Computed values

vdW-DF3-opt2 predicts that the (0001) surface of IrRh3Cu3 (space group P63/m) (8.6 Å film) has a D(E) averaged from about 0.2 eV below to about 0.2 eV above EF of 1.214 states/eV per atom.
HISS gives the (001) surface of Sc5S2 (space group C2/c) (12.4 Å film) a D(E) averaged from about 0.2 eV below to about 0.2 eV above EF of 0.692 states/eV per atom.
LDA predicts that a freestanding sheet of SnMoSe3Te (space group Pm, monoclinic) (number of layers: 2) has a D(E) averaged from about 0.2 eV below to about 0.2 eV above EF of 0.448 states/eV per atom.
HLE17 predicts that the (100) surface of Hf2Rh2Au (space group P4/mbm) (3.7 Å film) has a D(E) averaged from about 0.2 eV below to about 0.2 eV above EF of 1.525 states/eV per atom.